{"formula": "orthorhombic B5N3PAs", "sg": "Imm2, No. 44", "case": "at 4 GPa", "xc": "GGA-PBEsol", "remark": "without LO-TO splitting", "highest optical phonon frequency at Γ [cm^-1]": 1033}